Computed values

Lu5O9Y in P3m1, #156, in the La5YO9 lattice
functional: PBEsol
calculated Eg (direct): 2.860 eV

tetragonal scheelite bismuth vanadate, (001) biaxial strain, ε∥ = +2%, ε⊥ = 0
functional: PBEsol
calculated Eg (direct): 2.241 eV

ordered Mg0.5Cd0.5Te in R3m, #160, -2% uniaxial strain parallel to [0001]
functional: HSE06
calculated Eg (direct): 2.140 eV
E(ε) − E(0): 2.134 meV per atom
uniaxial stress σ (positive in tension): -0.974 GPa

ordered AgCl0.75Br0.25 in I-42m, #121, +0.75% uniaxial strain parallel to [001]
functional: GFN1-xTB (tight binding)
calculated Eg (direct): 2.640 eV

ordered Sn0.125Si0.875 in I-42m, #121, under 2 GPa
functional: HSE06
calculated Eg (direct): 1.151 eV

CdS2Sn in C2, #5
functional: B1WC
calculated Eg (direct): 1.831 eV

SSe7SnZr3 in P3m1, #156
functional: r2SCAN+D3(BJ)
calculated Eg (direct): 1.260 eV

KRbS in P42/mmc, #131
functional: DSH
calculated Eg (direct): 4.420 eV